DFT results

At the HSE06 level, Al on Mg's site next to Ti on Mg's site in MgO (Fm-3m) (charge 0, spin 3/2, about C2v symmetry, nucleus: Mg with 6 O at 2.09 to 2.33 Å, 2.95 Å from the atom with the most spin, mean of 2 alike) (remark: the isotropic part lacks core polarization) shows a smallest-magnitude principal value of the ²⁵Mg hyperfine tensor of -1.69 MHz, an intermediate-magnitude principal value of the ²⁵Mg hyperfine tensor of -1.72 MHz and a largest-magnitude ²⁵Mg A-tensor eigenvalue of -2.56 MHz.